Calculated properties

| formula | symmetry | system | theory | remark | quadrupole coupling eQVzz/h of ⁷⁵As [MHz] | net spin on the atom (in its Voronoi cell) [electrons] |
|---|---|---|---|---|---|---|
| zinc-blende GaAs | F-43m | Sn on Ga's site next to a vacancy of Ga, charge 0, spin 1, about Cs symmetry, nucleus: As with 4 Ga at 2.45 to 2.48 Å, 6.84 Å from the atom with the most spin, mean of 2 alike | DD-PBE0 on HSE06 geometries | probably depends on the cell's size | 12.8 | 0.043 |